[HSE06-D3(BJ)//r2SCAN+rVV10 with a CCSD(T) cluster correction] F-terminated Si0.5Ge0.5(100)-(2×1) surface with one F per dimer atom, etch step (*Si)2SiF2 + F(g) → (*Si)SiF3 + *Si• (F• breaking the Si-Si back bond; once the site has reacted with 1 F2), r(Si–F) 1.59 and 1.59 Å, r(Si–Si) 2.34 and 2.35 Å in the initial state, 1.22 nm² cell (remark: not checked against measurements; its electronic state is in doubt; one random arrangement of the alloy): ΔE_rxn (separated reactants → product) = -3.90 eV
[HSE06 (partly with r2SCAN force constants) + T-matrix] wurtzite AlN (P63mc), Ga on Al's site, neutral (remark: not checked against measurements): ν_res, lowest resonant scattering frequency of phonons, sharp or broad, from phase shifts = 5.9 THz
[HSE06] zircon-type ZrSiO4, F_O-Y_Zr complex, charge +1, spin 1/2, about C1 symmetry, nucleus: O with 1 Si at 1.66 Å and 2 Zr at 2.23 to 2.28 Å, 2.44 Å from the atom with the most spin: isotropic hyperfine interaction with the oxygen-17 nucleus = -41.4 MHz, A_dip(¹⁷O) (A∥ = A_iso + 2A_dip) = -51.0 MHz, spin density integrated over the atom's Voronoi cell = 0.309 electrons, s contribution to the site's PAW-sphere spin magnetisation = 0.007 electrons, integrated p spin density inside the atomic PAW sphere = 0.267 electrons
[PBEsol] α-cristobalite SiO2(101) with 4.9 single silanols per nm², band of the Si-O stretch of OH bonded to Si (mixed with the bend of OH bonded to Si; motion of the slab's own bonds; the lower in wavenumber of 2 such; 2 modes per cell) at the reacting site after the step Ru(chd)(CO)3 → Ru(chd)(CO)2* + CO (chd = 1,3-cyclohexadiene), 1.6 nm² cell (remark: not checked against measurements; the product may have lower forms): infrared intensity per cell for polarization perpendicular to the surface = 100 km/mol
[RPBE on rescaled r2SCAN geometries] OsSi (Pm-3m), free-standing 0.76 nm thick (111) film, 9 atomic layers, both faces Si-terminated, 300 K, current along [1-21] (remark: not checked against measurements): width-normalized ballistic conductance = 6.68 G₀/nm, ballistic conductance per unit area = 0.671 ×10¹⁵ S/m², Sharvin conductance per unit area relative to the bulk value = 1.38, relative conductivity σ/σ_bulk (constant-τ approximation, same τ for both) = 0.682
[r2SCAN on PBEsol geometries] amorphous Ta54Al36N10, melt-quenched (remark: a learned potential made the glass): DOS at EF = 0.48 states/(eV atom)
[ωB97M-V/C-PCM//B3LYP-D4] the aqueous cleavage of the Ga-N bond of GaF2(H2O)-NHGa(OH)2(H2O) (a cluster model of GaN) by HF2⁻, 3 further explicit waters, etchant at 1 mol/L, a path on which the metal first binds the new group (remark: this method missed its lab check; rough, as its top isn't a saddle; the metal has fewer neighbors than in many solids, so may react far more easily than its film; the metal may hold too few waters; ωB97M-V's barriers on metals are below measured ones; forms with a further bridge, which can be much lower, were left out): Gibbs free energy barrier at 25 °C (largest rise from the reactants or any preceding minimum) = 44.1 kJ/mol, log10 of the per-bond transition state theory rate in s⁻¹ at 25 °C in 1 M etchant = 5.1
[RPBE//rev-vdW-DF2] *CHCCHO → *CHCCO + *H over Rh(100): transition-state energy relative to the adsorbed reactant = 0.56 eV, Ea,app (from the gas-phase reactant) = -2.13 eV